At the Boltzmann equation in PET-MAD, on a structure that the potential relaxed and DFT didn't level, AuCu2Y3Te6 (#157) (temperature: 300) shows an average κL at room temperature (MLIP, BTE) of 0.89 W/(m K), a lattice thermal conductivity (LTC) along the highest-LTC direction, MLFF-based BTE, 300 K of 0.96 W/(m K), a κL along the lowest-κ direction at room temperature (MLIP, BTE) of 0.76 W/(m K), a κL,max/κL,min at room temperature (MLIP, BTE) of 1.26, a κL,avg (300 K, isotopically pure, BTE, MLIP) of 0.89 W/(m K) and an average phonon linewidth as a percentage of frequency at room temperature from a BTE calculation with a machine learning potential (MLP) of 4.16 %.

According to Boltzmann equation in PET-MAD, on a structure that the potential relaxed and DFT didn't, W2HfN4 (#58) (temperature: 300) has an average κL at room temperature (MLIP, BTE) of 33.74 W/(m K), a lattice thermal conductivity (LTC) along the highest-LTC direction, MLFF-based BTE, 300 K of 55.09 W/(m K), a κL along the lowest-κ direction at room temperature (MLIP, BTE) of 15.91 W/(m K), a κL,max/κL,min at room temperature (MLIP, BTE) of 3.46, a κL,avg (300 K, isotopically pure, BTE, MLIP) of 36.21 W/(m K) and an average phonon linewidth as a percentage of frequency at room temperature from a BTE calculation with a machine learning potential (MLP) of 0.56 %.

According to Boltzmann equation in PET-OMat, on a structure that the potential relaxed and DFT didn't, Nb3NiBiPb3O13 (#1) (temperature: 300) (remark: without scattering by spins) has an average κL at room temperature (MLIP, BTE) of 0.92 W/(m K), a lattice thermal conductivity (LTC) along the highest-LTC direction, MLFF-based BTE, 300 K of 0.98 W/(m K), a κL along the lowest-κ direction at room temperature (MLIP, BTE) of 0.88 W/(m K), a κL,max/κL,min at room temperature (MLIP, BTE) of 1.11, a κL,avg (300 K, isotopically pure, BTE, MLIP) of 0.92 W/(m K) and an aa component of the lattice thermal conductivity tensor at room temperature (phonon Boltzmann equation, ML interatomic potential) of 0.97 W/(m K).

At the Boltzmann equation in PET-MAD, on a structure that the potential relaxed and DFT didn't level, Zn3YN3 (#194) (temperature: 300) shows an average κL at room temperature (MLIP, BTE) of 7.97 W/(m K), a lattice thermal conductivity (LTC) along the highest-LTC direction, MLFF-based BTE, 300 K of 8.49 W/(m K), a κL along the lowest-κ direction at room temperature (MLIP, BTE) of 6.93 W/(m K), a κL,max/κL,min at room temperature (MLIP, BTE) of 1.23, a κL,avg (300 K, isotopically pure, BTE, MLIP) of 8.39 W/(m K) and an average phonon linewidth as a percentage of frequency at room temperature from a BTE calculation with a machine learning potential (MLP) of 1.91 %.

According to Boltzmann equation in PET-MAD, on a structure that the potential relaxed and DFT didn't, AlInAgCsTe4 (#144) (temperature: 300) has an average κL at room temperature (MLIP, BTE) of 0.61 W/(m K), a lattice thermal conductivity (LTC) along the highest-LTC direction, MLFF-based BTE, 300 K of 0.62 W/(m K), a κL along the lowest-κ direction at room temperature (MLIP, BTE) of 0.60 W/(m K), a κL,max/κL,min at room temperature (MLIP, BTE) of 1.02, a κL,avg (300 K, isotopically pure, BTE, MLIP) of 0.61 W/(m K) and an average phonon linewidth as a percentage of frequency at room temperature from a BTE calculation with a machine learning potential (MLP) of 3.90 %.

According to Boltzmann equation in PET-OMat, on a structure that the potential relaxed and DFT didn't, Na2PbNiO4 (C2/m) (temperature: 300) has an average κL at room temperature (MLIP, BTE) of 3.27 W/(m K), a lattice thermal conductivity (LTC) along the highest-LTC direction, MLFF-based BTE, 300 K of 3.39 W/(m K), a κL along the lowest-κ direction at room temperature (MLIP, BTE) of 3.05 W/(m K), a κL,max/κL,min at room temperature (MLIP, BTE) of 1.11, a κL,avg (300 K, isotopically pure, BTE, MLIP) of 3.27 W/(m K) and an average phonon linewidth as a percentage of frequency at room temperature from a BTE calculation with a machine learning potential (MLP) of 2.78 %.

At the Boltzmann equation in PET-MAD, on a structure that the potential relaxed and DFT didn't level, AlBe2AgTe4 (#121) (temperature: 300) shows an average κL at room temperature (MLIP, BTE) of 6.65 W/(m K), a lattice thermal conductivity (LTC) along the highest-LTC direction, MLFF-based BTE, 300 K of 6.98 W/(m K), a κL along the lowest-κ direction at room temperature (MLIP, BTE) of 5.99 W/(m K), a κL,max/κL,min at room temperature (MLIP, BTE) of 1.16, a κL,avg (300 K, isotopically pure, BTE, MLIP) of 6.82 W/(m K) and an average phonon linewidth as a percentage of frequency at room temperature from a BTE calculation with a machine learning potential (MLP) of 1.04 %.

According to Boltzmann equation in PET-MAD, on a structure that the potential relaxed and DFT didn't, Zn2Ge3O8 (#212) (temperature: 300) has an average κL at room temperature (MLIP, BTE) of 11.16 W/(m K), a lattice thermal conductivity (LTC) along the highest-LTC direction, MLFF-based BTE, 300 K of 11.16 W/(m K), a κL along the lowest-κ direction at room temperature (MLIP, BTE) of 11.16 W/(m K), a κL,max/κL,min at room temperature (MLIP, BTE) of 1.00, a κL,avg (300 K, isotopically pure, BTE, MLIP) of 11.28 W/(m K) and an average phonon linewidth as a percentage of frequency at room temperature from a BTE calculation with a machine learning potential (MLP) of 1.40 %.

At the Boltzmann equation in PET-MAD, on a structure that the potential relaxed and DFT didn't level, AgCuLi4Sb2 (#115) (temperature: 300) shows an average κL at room temperature (MLIP, BTE) of 2.11 W/(m K), a lattice thermal conductivity (LTC) along the highest-LTC direction, MLFF-based BTE, 300 K of 2.24 W/(m K), a κL along the lowest-κ direction at room temperature (MLIP, BTE) of 2.04 W/(m K), a κL,max/κL,min at room temperature (MLIP, BTE) of 1.09, a κL,avg (300 K, isotopically pure, BTE, MLIP) of 2.12 W/(m K) and an average phonon linewidth as a percentage of frequency at room temperature from a BTE calculation with a machine learning potential (MLP) of 4.55 %.

According to Boltzmann equation in PET-MAD, on a structure that the potential relaxed and DFT didn't, ZnSi2Se (R3m) (temperature: 300, grain: 20) has an average κL at room temperature (MLIP, BTE) of 24.91 W/(m K), a lattice thermal conductivity (LTC) along the highest-LTC direction, MLFF-based BTE, 300 K of 27.68 W/(m K), a κL along the lowest-κ direction at room temperature (MLIP, BTE) of 19.38 W/(m K), a κL,max/κL,min at room temperature (MLIP, BTE) of 1.43, a κL,avg (300 K, isotopically pure, BTE, MLIP) of 26.68 W/(m K) and an average phonon linewidth as a percentage of frequency at room temperature from a BTE calculation with a machine learning potential (MLP) of 0.64 %.

According to Boltzmann equation in PET-MAD, on a structure that the potential relaxed and DFT didn't, Cu2TlCsGe2Se6 (#103) (temperature: 300) has an average κL at room temperature (MLIP, BTE) of 0.33 W/(m K), a lattice thermal conductivity (LTC) along the highest-LTC direction, MLFF-based BTE, 300 K of 0.64 W/(m K), a κL along the lowest-κ direction at room temperature (MLIP, BTE) of 0.18 W/(m K), a κL,max/κL,min at room temperature (MLIP, BTE) of 3.58, a κL,avg (300 K, isotopically pure, BTE, MLIP) of 0.34 W/(m K) and an average phonon linewidth as a percentage of frequency at room temperature from a BTE calculation with a machine learning potential (MLP) of 7.05 %.

According to Boltzmann equation in PET-MAD, on a structure that the potential relaxed and DFT didn't, AgCu2P6 (#14) (temperature: 300) has an average κL at room temperature (MLIP, BTE) of 0.72 W/(m K), a lattice thermal conductivity (LTC) along the highest-LTC direction, MLFF-based BTE, 300 K of 0.87 W/(m K), a κL along the lowest-κ direction at room temperature (MLIP, BTE) of 0.57 W/(m K), a κL,max/κL,min at room temperature (MLIP, BTE) of 1.52, a κL,avg (300 K, isotopically pure, BTE, MLIP) of 0.72 W/(m K) and an average phonon linewidth as a percentage of frequency at room temperature from a BTE calculation with a machine learning potential (MLP) of 4.50 %.

According to Boltzmann equation in PET-MAD, on a structure that the potential relaxed and DFT didn't, CuBiBaTe3 (#62) (temperature: 300) has an average κL at room temperature (MLIP, BTE) of 0.68 W/(m K), a lattice thermal conductivity (LTC) along the highest-LTC direction, MLFF-based BTE, 300 K of 1.06 W/(m K), a κL along the lowest-κ direction at room temperature (MLIP, BTE) of 0.43 W/(m K), a κL,max/κL,min at room temperature (MLIP, BTE) of 2.47, a κL,avg (300 K, isotopically pure, BTE, MLIP) of 0.68 W/(m K) and an average phonon linewidth as a percentage of frequency at room temperature from a BTE calculation with a machine learning potential (MLP) of 4.43 %.

At the Boltzmann equation in PET-MAD, on a structure that the potential relaxed and DFT didn't level, AlBe2AgO4 (#166) (temperature: 300) shows an average κL at room temperature (MLIP, BTE) of 64.15 W/(m K), a lattice thermal conductivity (LTC) along the highest-LTC direction, MLFF-based BTE, 300 K of 86.49 W/(m K), a κL along the lowest-κ direction at room temperature (MLIP, BTE) of 19.47 W/(m K), a κL,max/κL,min at room temperature (MLIP, BTE) of 4.44, a κL,avg (300 K, isotopically pure, BTE, MLIP) of 66.00 W/(m K) and an average phonon linewidth as a percentage of frequency at room temperature from a BTE calculation with a machine learning potential (MLP) of 0.48 %.

At the Boltzmann equation in PET-MAD, on a structure that the potential relaxed and DFT didn't level, WRb2SeO6 (#62) (temperature: 300) shows an average κL at room temperature (MLIP, BTE) of 0.90 W/(m K), a lattice thermal conductivity (LTC) along the highest-LTC direction, MLFF-based BTE, 300 K of 1.77 W/(m K), a κL along the lowest-κ direction at room temperature (MLIP, BTE) of 0.46 W/(m K), a κL,max/κL,min at room temperature (MLIP, BTE) of 3.83, a κL,avg (300 K, isotopically pure, BTE, MLIP) of 0.90 W/(m K) and an average phonon linewidth as a percentage of frequency at room temperature from a BTE calculation with a machine learning potential (MLP) of 6.84 %.

At the Boltzmann equation in PET-MAD, on a structure that the potential relaxed and DFT didn't level, Cu2MgSnTe4 (I-4) (temperature: 300) shows an average κL at room temperature (MLIP, BTE) of 7.62 W/(m K), a lattice thermal conductivity (LTC) along the highest-LTC direction, MLFF-based BTE, 300 K of 7.76 W/(m K), a κL along the lowest-κ direction at room temperature (MLIP, BTE) of 7.35 W/(m K), a κL,max/κL,min at room temperature (MLIP, BTE) of 1.06, a κL,avg (300 K, isotopically pure, BTE, MLIP) of 7.78 W/(m K) and an average phonon linewidth as a percentage of frequency at room temperature from a BTE calculation with a machine learning potential (MLP) of 1.37 %.

According to Boltzmann equation in PET-MAD, on a structure that the potential relaxed and DFT didn't, Be4ZnTe5 (#119) (temperature: 300) has an average κL at room temperature (MLIP, BTE) of 28.30 W/(m K), a lattice thermal conductivity (LTC) along the highest-LTC direction, MLFF-based BTE, 300 K of 33.36 W/(m K), a κL along the lowest-κ direction at room temperature (MLIP, BTE) of 18.18 W/(m K), a κL,max/κL,min at room temperature (MLIP, BTE) of 1.84, a κL,avg (300 K, isotopically pure, BTE, MLIP) of 33.71 W/(m K) and an average phonon linewidth as a percentage of frequency at room temperature from a BTE calculation with a machine learning potential (MLP) of 0.40 %.

According to Boltzmann equation in PET-MAD, on a structure that the potential relaxed and DFT didn't, Al5Ga6Cs8Cl (#167) (temperature: 300) has an average κL at room temperature (MLIP, BTE) of 0.31 W/(m K), a lattice thermal conductivity (LTC) along the highest-LTC direction, MLFF-based BTE, 300 K of 0.32 W/(m K), a κL along the lowest-κ direction at room temperature (MLIP, BTE) of 0.30 W/(m K), a κL,max/κL,min at room temperature (MLIP, BTE) of 1.07, a κL,avg (300 K, isotopically pure, BTE, MLIP) of 0.31 W/(m K) and an average phonon linewidth as a percentage of frequency at room temperature from a BTE calculation with a machine learning potential (MLP) of 6.50 %.

According to Boltzmann equation in PET-MAD, on a structure that the potential relaxed and DFT didn't, Mg2SeS (P-4m2) (temperature: 300) has an average κL at room temperature (MLIP, BTE) of 21.74 W/(m K), a lattice thermal conductivity (LTC) along the highest-LTC direction, MLFF-based BTE, 300 K of 23.48 W/(m K), a κL along the lowest-κ direction at room temperature (MLIP, BTE) of 18.27 W/(m K), a κL,max/κL,min at room temperature (MLIP, BTE) of 1.28, a κL,avg (300 K, isotopically pure, BTE, MLIP) of 23.41 W/(m K) and an average phonon linewidth as a percentage of frequency at room temperature from a BTE calculation with a machine learning potential (MLP) of 0.66 %.

At the Boltzmann equation in PET-MAD, on a structure that the potential relaxed and DFT didn't level, BiY3SrSi3O13 (#4) (temperature: 300) shows an average κL at room temperature (MLIP, BTE) of 1.03 W/(m K), a lattice thermal conductivity (LTC) along the highest-LTC direction, MLFF-based BTE, 300 K of 1.09 W/(m K), a κL along the lowest-κ direction at room temperature (MLIP, BTE) of 0.98 W/(m K), a κL,max/κL,min at room temperature (MLIP, BTE) of 1.11, a κL,avg (300 K, isotopically pure, BTE, MLIP) of 1.03 W/(m K) and an average phonon linewidth as a percentage of frequency at room temperature from a BTE calculation with a machine learning potential (MLP) of 4.63 %.

According to Boltzmann equation in PET-MAD, on a structure that the potential relaxed and DFT didn't, ZnCsSbTe3 (#11) (temperature: 300) has an average κL at room temperature (MLIP, BTE) of 0.59 W/(m K), a lattice thermal conductivity (LTC) along the highest-LTC direction, MLFF-based BTE, 300 K of 1.01 W/(m K), a κL along the lowest-κ direction at room temperature (MLIP, BTE) of 0.30 W/(m K), a κL,max/κL,min at room temperature (MLIP, BTE) of 3.34, a κL,avg (300 K, isotopically pure, BTE, MLIP) of 0.60 W/(m K) and an average phonon linewidth as a percentage of frequency at room temperature from a BTE calculation with a machine learning potential (MLP) of 4.20 %.

At the Boltzmann equation in PET-MAD, on a structure that the potential relaxed and DFT didn't level, Fe2WTiNaAsTe2 (#156) (temperature: 300) shows an average κL at room temperature (MLIP, BTE) of 4.38 W/(m K), a lattice thermal conductivity (LTC) along the highest-LTC direction, MLFF-based BTE, 300 K of 6.11 W/(m K), a κL along the lowest-κ direction at room temperature (MLIP, BTE) of 0.90 W/(m K), a κL,max/κL,min at room temperature (MLIP, BTE) of 6.77, a κL,avg (300 K, isotopically pure, BTE, MLIP) of 4.46 W/(m K) and an average phonon linewidth as a percentage of frequency at room temperature from a BTE calculation with a machine learning potential (MLP) of 1.21 %.

According to Boltzmann equation in PET-MAD, on a structure that the potential relaxed and DFT didn't, CdPbTe2 (#113) (temperature: 300) has an average κL at room temperature (MLIP, BTE) of 0.68 W/(m K), a lattice thermal conductivity (LTC) along the highest-LTC direction, MLFF-based BTE, 300 K of 0.77 W/(m K), a κL along the lowest-κ direction at room temperature (MLIP, BTE) of 0.50 W/(m K), a κL,max/κL,min at room temperature (MLIP, BTE) of 1.54, a κL,avg (300 K, isotopically pure, BTE, MLIP) of 0.68 W/(m K) and an average phonon linewidth as a percentage of frequency at room temperature from a BTE calculation with a machine learning potential (MLP) of 6.33 %.

At the Boltzmann equation in PET-MAD, on a structure that the potential relaxed and DFT didn't level, Be2SiO4 (#122) (temperature: 300) shows an average κL at room temperature (MLIP, BTE) of 89.23 W/(m K), a lattice thermal conductivity (LTC) along the highest-LTC direction, MLFF-based BTE, 300 K of 89.60 W/(m K), a κL along the lowest-κ direction at room temperature (MLIP, BTE) of 88.49 W/(m K), a κL,max/κL,min at room temperature (MLIP, BTE) of 1.01, a κL,avg (300 K, isotopically pure, BTE, MLIP) of 90.47 W/(m K) and an average phonon linewidth as a percentage of frequency at room temperature from a BTE calculation with a machine learning potential (MLP) of 0.29 %.

At the Boltzmann equation in PET-MAD, on a structure that the potential relaxed and DFT didn't level, KBiTeSe (R3m) (temperature: 300) shows an average κL at room temperature (MLIP, BTE) of 1.13 W/(m K), a lattice thermal conductivity (LTC) along the highest-LTC direction, MLFF-based BTE, 300 K of 1.30 W/(m K), a κL along the lowest-κ direction at room temperature (MLIP, BTE) of 0.78 W/(m K), a κL,max/κL,min at room temperature (MLIP, BTE) of 1.66, a κL,avg (300 K, isotopically pure, BTE, MLIP) of 1.13 W/(m K) and an average phonon linewidth as a percentage of frequency at room temperature from a BTE calculation with a machine learning potential (MLP) of 5.75 %.

According to Boltzmann equation in PET-MAD, on a structure that the potential relaxed and DFT didn't, La2O2S (P-3m1) (temperature: 300, grain: 20) has an average κL at room temperature (MLIP, BTE) of 9.28 W/(m K), a lattice thermal conductivity (LTC) along the highest-LTC direction, MLFF-based BTE, 300 K of 9.87 W/(m K), a κL along the lowest-κ direction at room temperature (MLIP, BTE) of 8.11 W/(m K), a κL,max/κL,min at room temperature (MLIP, BTE) of 1.22, a κL,avg (300 K, isotopically pure, BTE, MLIP) of 9.31 W/(m K) and an average phonon linewidth as a percentage of frequency at room temperature from a BTE calculation with a machine learning potential (MLP) of 1.80 %. Measurements on it find a thermal conductivity of 0.05 W/(cm K) (hexagonal, single crystal).

At the Boltzmann equation in PET-MAD, on a structure that the potential relaxed and DFT didn't level, CdCsAsTe3 (#31) (temperature: 300) shows an average κL at room temperature (MLIP, BTE) of 0.37 W/(m K), a lattice thermal conductivity (LTC) along the highest-LTC direction, MLFF-based BTE, 300 K of 0.39 W/(m K), a κL along the lowest-κ direction at room temperature (MLIP, BTE) of 0.35 W/(m K), a κL,max/κL,min at room temperature (MLIP, BTE) of 1.11, a κL,avg (300 K, isotopically pure, BTE, MLIP) of 0.37 W/(m K) and an average phonon linewidth as a percentage of frequency at room temperature from a BTE calculation with a machine learning potential (MLP) of 3.50 %.

At the Boltzmann equation in PET-OMat, on a structure that the potential relaxed and DFT didn't level, Ta3MgCu4O12 (#146) (temperature: 300) shows an average κL at room temperature (MLIP, BTE) of 2.57 W/(m K), a lattice thermal conductivity (LTC) along the highest-LTC direction, MLFF-based BTE, 300 K of 3.06 W/(m K), a κL along the lowest-κ direction at room temperature (MLIP, BTE) of 2.32 W/(m K), a κL,max/κL,min at room temperature (MLIP, BTE) of 1.32, a κL,avg (300 K, isotopically pure, BTE, MLIP) of 2.58 W/(m K) and an average phonon linewidth as a percentage of frequency at room temperature from a BTE calculation with a machine learning potential (MLP) of 3.39 %.

According to Boltzmann equation in PET-MAD, on a structure that the potential relaxed and DFT didn't, Be2Ru2GeSi (#99) (temperature: 300) has an average κL at room temperature (MLIP, BTE) of 14.09 W/(m K), a lattice thermal conductivity (LTC) along the highest-LTC direction, MLFF-based BTE, 300 K of 14.35 W/(m K), a κL along the lowest-κ direction at room temperature (MLIP, BTE) of 13.56 W/(m K), a κL,max/κL,min at room temperature (MLIP, BTE) of 1.06, a κL,avg (300 K, isotopically pure, BTE, MLIP) of 15.34 W/(m K) and an average phonon linewidth as a percentage of frequency at room temperature from a BTE calculation with a machine learning potential (MLP) of 0.81 %.

According to Boltzmann equation in PET-MAD, on a structure that the potential relaxed and DFT didn't, BaKP (#62) (temperature: 300) has an average κL at room temperature (MLIP, BTE) of 0.78 W/(m K), a lattice thermal conductivity (LTC) along the highest-LTC direction, MLFF-based BTE, 300 K of 0.93 W/(m K), a κL along the lowest-κ direction at room temperature (MLIP, BTE) of 0.67 W/(m K), a κL,max/κL,min at room temperature (MLIP, BTE) of 1.37, a κL,avg (300 K, isotopically pure, BTE, MLIP) of 0.78 W/(m K) and an average phonon linewidth as a percentage of frequency at room temperature from a BTE calculation with a machine learning potential (MLP) of 5.02 %.

According to Boltzmann equation in PET-MAD, on a structure that the potential relaxed and DFT didn't, Ru2Ba4Li2KH15 (#164) (temperature: 300) has an average κL at room temperature (MLIP, BTE) of 4.38 W/(m K), a lattice thermal conductivity (LTC) along the highest-LTC direction, MLFF-based BTE, 300 K of 4.97 W/(m K), a κL along the lowest-κ direction at room temperature (MLIP, BTE) of 3.20 W/(m K), a κL,max/κL,min at room temperature (MLIP, BTE) of 1.56, a κL,avg (300 K, isotopically pure, BTE, MLIP) of 4.56 W/(m K) and an average phonon linewidth as a percentage of frequency at room temperature from a BTE calculation with a machine learning potential (MLP) of 2.62 %.

At the Boltzmann equation in PET-MAD, on a structure that the potential relaxed and DFT didn't level, BeLi2GeS4 (#82) (temperature: 300) shows an average κL at room temperature (MLIP, BTE) of 13.33 W/(m K), a lattice thermal conductivity (LTC) along the highest-LTC direction, MLFF-based BTE, 300 K of 15.86 W/(m K), a κL along the lowest-κ direction at room temperature (MLIP, BTE) of 12.06 W/(m K), a κL,max/κL,min at room temperature (MLIP, BTE) of 1.31, a κL,avg (300 K, isotopically pure, BTE, MLIP) of 13.88 W/(m K) and an average phonon linewidth as a percentage of frequency at room temperature from a BTE calculation with a machine learning potential (MLP) of 0.84 %.